Simulation summary

Hg2Cd2TeS3 (space group Cmm2)
functional: the study of doping limits (r2SCAN+rVV10, against HSE06's band edges)
n-type doping limit below the conduction-band bottom: -0.49 eV

AgCuZnSnTe4 (space group I-4)
functional: the study of doping limits (r2SCAN+rVV10, against HSE06's band edges)
n-type doping limit below the conduction-band bottom: 0.19 eV
p-type doping limit above the valence-band top: -0.12 eV

cesium rubidium silver antimonide CsRb2Ag3Sb2 (space group R-3m)
functional: the study of doping limits (r2SCAN+rVV10, against HSE06's band edges)
n-type doping limit below the conduction-band bottom: -0.23 eV
p-type doping limit above the valence-band top: -0.38 eV
lower doping limit: -0.38 eV

K2TlGaTe4 (space group I-42m)
functional: the study of doping limits (r2SCAN+rVV10, against HSE06's band edges)
n-type doping limit below the conduction-band bottom: -0.53 eV

copper niobium oxide CuNbO3 (space group C2/m)
functional: the study of doping limits (r2SCAN, against HSE06's band edges)
n-type doping limit below the conduction-band bottom: 0.86 eV
p-type doping limit above the valence-band top: 0.83 eV

Zn5I2O12 (space group R3)
functional: the study of doping limits (r2SCAN, against HSE06's band edges)
n-type doping limit below the conduction-band bottom: 0.32 eV

In2SeS2 (space group R3m)
functional: the study of doping limits (r2SCAN+rVV10, against HSE06's band edges)
n-type doping limit below the conduction-band bottom: -0.51 eV

AgAuTeS3 (space group P21/m)
functional: the study of doping limits (r2SCAN, against HSE06's band edges)
n-type doping limit below the conduction-band bottom: -0.35 eV
p-type doping limit above the valence-band top: -0.53 eV
lower doping limit: -0.53 eV